{"compound": "Ca1 Cl6 In1 Pb1 Tl1", "space_group": "R3, #146", "method": "SCAN", "remark": "doubtful", "harmonic mean of the directional hole effective masses [m0]": 5.928}
{"compound": "Be2Mg3Se2Te3", "space_group": "R3m", "method": "DFT (r2SCAN)", "harmonic mean of the directional hole effective masses [m0]": 0.497}